PBEsol+DMFT gives RuCo4In3 (space group P4/mmm) a maximum long-time d-shell magnetic moment in the paramagnetic phase of 0.868 Bohr magnetons, a maximum instantaneous local moment of a d shell of 1.607 Bohr magnetons and a quasiparticle mass renormalization of 2.223.
PBEsol+DMFT gives a neutral Sb-on-Pd antisite in Pd3SbO8 (space group R-3m) (24-atom cell) a maximum long-time d-shell magnetic moment in the paramagnetic phase of 0.804 Bohr magnetons and a maximum instantaneous local moment of a d shell of 1.211 Bohr magnetons.
PBEsol+DMFT gives a (100) slab of GeNbNi (space group Pnma) (thickness t = 12.5 Å) a maximum long-time d-shell magnetic moment in the paramagnetic phase of 0.297 Bohr magnetons, a maximum instantaneous local moment of a d shell of 1.809 Bohr magnetons and a quasiparticle mass renormalization of 1.243.
PBEsol+DMFT predicts that Pb substituting for Co in Co2FeAl (space group Fm-3m) (1 in 16) has a maximum long-time d-shell magnetic moment in the paramagnetic phase of 2.533 Bohr magnetons and a maximum instantaneous local moment of a d shell of 2.750 Bohr magnetons.
PBEsol+DMFT predicts that a film, in (110) orientation, of MgMnPtRh (≈9 Å thick, Mg → Zn substitution at the outermost Mg sites) has a maximum long-time d-shell magnetic moment in the paramagnetic phase of 4.085 Bohr magnetons and a maximum instantaneous local moment of a d shell of 4.166 Bohr magnetons.
PBEsol+DMFT gives Na substituting for Ir in NbIr3 (space group Pm-3m) (1 in 24) a maximum long-time d-shell magnetic moment in the paramagnetic phase of 0.044 Bohr magnetons and a maximum instantaneous local moment of a d shell of 1.697 Bohr magnetons.
PBEsol+DMFT gives Ba2MnPt3Sn4 (space group P-4m2) a maximum long-time d-shell magnetic moment in the paramagnetic phase of 3.640 Bohr magnetons and a maximum instantaneous local moment of a d shell of 3.752 Bohr magnetons.
PBEsol+DMFT gives a Ta_Nb center (site 1 of 2) in C4HfNb3 (space group Cmmm) (on 1 of 12 sublattice sites) a maximum long-time d-shell magnetic moment in the paramagnetic phase of 0.088 Bohr magnetons and a maximum instantaneous local moment of a d shell of 1.653 Bohr magnetons.
PBEsol+DMFT gives a neutral Li_i center in FeLa2O6Sc (space group P-1) (30-atom simulation cell) (remark: not the ground state) a maximum long-time d-shell magnetic moment in the paramagnetic phase of 4.738 Bohr magnetons and a maximum instantaneous local moment of a d shell of 4.763 Bohr magnetons.
PBEsol+DMFT predicts that CuNiSe8Zn4 (space group F-43m) has a maximum long-time d-shell magnetic moment in the paramagnetic phase of 0.208 Bohr magnetons, a maximum instantaneous local moment of a d shell of 1.143 Bohr magnetons and a quasiparticle mass renormalization of 1.104.
PBEsol+DMFT gives MnO4Sb (space group P2/c) a maximum long-time d-shell magnetic moment in the paramagnetic phase of 3.849 Bohr magnetons and a maximum instantaneous local moment of a d shell of 3.931 Bohr magnetons.
PBEsol+DMFT predicts that L12 Pd3V (remark: not the ground state) has a maximum long-time d-shell magnetic moment in the paramagnetic phase of 1.731 Bohr magnetons and a maximum instantaneous local moment of a d shell of 2.443 Bohr magnetons.
PBEsol+DMFT gives a (100) slab of CoGaGe (space group P4/nmm) (thickness t = 3.9 Å) a maximum long-time d-shell magnetic moment in the paramagnetic phase of 0.376 Bohr magnetons, a maximum instantaneous local moment of a d shell of 1.410 Bohr magnetons and a quasiparticle mass renormalization of 1.460.
PBEsol+DMFT predicts that Ni2PdPt (space group R3m) has a maximum long-time d-shell magnetic moment in the paramagnetic phase of 0.623 Bohr magnetons, a maximum instantaneous local moment of a d shell of 1.060 Bohr magnetons and a quasiparticle mass renormalization of 2.588.
PBEsol+DMFT gives a sheet of V2CdBr6 (space group C2/m) (1 layer) (remark: not the ground state) a maximum long-time d-shell magnetic moment in the paramagnetic phase of 2.995 Bohr magnetons and a maximum instantaneous local moment of a d shell of 3.077 Bohr magnetons.
PBEsol+DMFT predicts that the (101) surface of Fe4CoAl (space group P4/mmm) (10.7 Å film) has a maximum long-time d-shell magnetic moment in the paramagnetic phase of 2.743 Bohr magnetons and a maximum instantaneous local moment of a d shell of 2.895 Bohr magnetons.
PBEsol+DMFT predicts that a (110) slab of Al5Co2CuRu2 (space group P4/mmm) (thickness t = 4.2 Å) has a maximum long-time d-shell magnetic moment in the paramagnetic phase of 0.608 Bohr magnetons, a maximum instantaneous local moment of a d shell of 1.458 Bohr magnetons and a quasiparticle mass renormalization of 1.714.
PBEsol+DMFT predicts that LuFe2 (space group P63/mmc) has a maximum long-time d-shell magnetic moment in the paramagnetic phase of 1.008 Bohr magnetons and a maximum instantaneous local moment of a d shell of 2.032 Bohr magnetons.
PBEsol+DMFT gives a neutral Cu vacancy in Ca3Cu2Ni2As4 (space group P-3m1) (33-atom cell) a maximum long-time d-shell magnetic moment in the paramagnetic phase of 0.092 Bohr magnetons and a maximum instantaneous local moment of a d shell of 1.031 Bohr magnetons.
PBEsol+DMFT gives a (010) slab of C3Cr2Y2 (space group C2/m) (thickness t = 8.4 Å) a maximum long-time d-shell magnetic moment in the paramagnetic phase of 0.498 Bohr magnetons, a maximum instantaneous local moment of a d shell of 1.915 Bohr magnetons and a quasiparticle mass renormalization of 1.256.
PBEsol+DMFT gives a S_Se center (site 2 of 2) in CrNaSe2 (space group R3m) (on 1 of 14 sublattice sites) a maximum long-time d-shell magnetic moment in the paramagnetic phase of 3.271 Bohr magnetons and a maximum instantaneous local moment of a d shell of 3.463 Bohr magnetons.
PBEsol+DMFT gives Ag3Se4V (space group P-43m) a maximum long-time d-shell magnetic moment in the paramagnetic phase of 0.095 Bohr magnetons and a maximum instantaneous local moment of a d shell of 1.748 Bohr magnetons.
PBEsol+DMFT gives the (100) surface of LaMn2GeSi (space group I4mm) (6.0 Å film) a maximum long-time d-shell magnetic moment in the paramagnetic phase of 3.003 Bohr magnetons and a maximum instantaneous local moment of a d shell of 3.262 Bohr magnetons.
PBEsol+DMFT predicts that CoO4P (space group Pnma) (remark: not the ground state) has a maximum long-time d-shell magnetic moment in the paramagnetic phase of 3.734 Bohr magnetons and a maximum instantaneous local moment of a d shell of 3.764 Bohr magnetons.